Simulation summary

PBEsol + transition-state theory with r2SCAN vibrations gives a single silicon atom adsorbed on the Ir/Si-terminated (010) face of IrSi in the MnP structure (without surface reconstruction) (remark: the same calculation in r2SCAN missed its lab check on pure metals' adatoms; the perfect crystal would probably distort at 0 K; this ideal face wouldn't be stable in equilibrium; the crystal distorts easily, so it may depend on the cell; may not be converged with the cell's size) a common logarithm of the surface mass-transport product δD (cm³/s) across [100] in stoichiometric material at 100 °C of -32.1, a common logarithm of the surface mass-transport product δD (cm³/s) across [100] in stoichiometric material at 300 °C of -24.0 and a common logarithm of the surface mass-transport product δD (cm³/s) across [100] in stoichiometric material at 400 °C of -21.8.